According to a collision-limit estimate on PBE0-D3(BJ), the gas-phase reaction SiH3(OSiH3) → SiH3 + OSiH3 (remark: not checked against measurements) has a log10 of an upper bound on the high-pressure rate constant in s⁻¹ at 200 °C of -37.6, a log10 of an upper bound on the high-pressure rate constant in s⁻¹ at 300 °C of -27.8 and a log10 of an upper bound on the high-pressure rate constant in s⁻¹ at 400 °C of -20.9.
According to a collision-limit estimate on ωB97M-V//PBE0-D3(BJ), the gas-phase reaction YCp2(SH) → YCp2 + SH (remark: not checked against measurements) has a log10 of an upper bound on the high-pressure rate constant in s⁻¹ at 200 °C of -29.1, a log10 of an upper bound on the high-pressure rate constant in s⁻¹ at 300 °C of -21.0 and a log10 of an upper bound on the high-pressure rate constant in s⁻¹ at 400 °C of -15.3.